gaseous Mo(EtCp)(CO)(NO), name: carbonyl(ethylcyclopentadienyl)(nitrosyl)molybdenum by binary-encounter-Bethe (BEB) theory on Hartree-Fock orbitals with an ωB97M-V threshold (remark: not checked against measurements; its ionization threshold is unsure; Hartree-Fock's electronic state may differ from DFT's) → total ionisation cross section σ_ion for 8 eV electrons 0.218 Å², total ionisation cross section σ_ion for 10 eV electrons 1.09 Å², total ionisation cross section σ_ion for 12 eV electrons 2.52 Å², total ionisation cross section σ_ion for 15 eV electrons 4.70 Å², total ionisation cross section σ_ion for 20 eV electrons 9.50 Å², total ionisation cross section σ_ion for 30 eV electrons 17.4 Å²
the reaction C2H2* → CHC* + H* on Ni(111) by harmonic transition-state theory on r2SCAN+rVV10//rev-vdW-DF2 (remark: the same calculation in rev-vdW-DF2 missed its lab check on barriers) → log10(kf/s⁻¹) at 200 °C 2.9, log10(kf/s⁻¹) at 300 °C 4.8, log10(kf/s⁻¹) at 400 °C 6.2, 300 °C reverse rate constant per site at unit coverages, log10(k/s⁻¹) 6.5, log10 of the reaction probability per gas-surface collision at 300 °C 0.0
the aqueous oxidation of the Ge-Ge bond of Ge(SiH3)2(OH)-GeH3 (a cluster model of SiGe) by peracetic acid, 3 further explicit waters, etchant at 1 mol/L, one-step oxidation by ωB97M-V/C-PCM//B3LYP-D4 (remark: this method missed its lab check; B3LYP-D4 and ωB97M-V disagree, so the saddle may be misplaced; probably too high, as this functional overestimates saddles with a long O-O bond; ωB97M-V's barriers for Ge and SiGe are far above those from measured etch rates) → ΔG‡(25 °C, largest rise from reactants or any earlier minimum) 132.9 kJ/mol, log10 of the Eyring rate constant per bond (s⁻¹) at 25 °C and 1 M etchant -10.5
reaction MoHCp2* → MoH(Cp)* + (Cp)* on Mo(110) by rev-vdW-DF2 (remark: this method puts whole depositions too far uphill) → reaction energy with each species adsorbed separately -0.28 eV